First-principles data

With DFT (r2SCAN), we obtain for NbNiAs2 (Pnma) a density of states at the Fermi energy of 0.38 per eV per atom.
Calculations on K2U3O8(IO3)4 (P-1, No. 2) with r²SCAN shifted to the HSE06 gap + spin-orbit coupling yield a direct absorption onset at α = 1 μm⁻¹ of 3.70 eV, a computed E_onset − Eg of 0.09 eV, a direct absorption onset at α = 10 μm⁻¹ of 4.35 eV, an α_direct at λ = 589 nm of 0.00 per μm and a η_max of an ideal 0.5 μm thick solar cell (direct transitions only) of 0.4 %.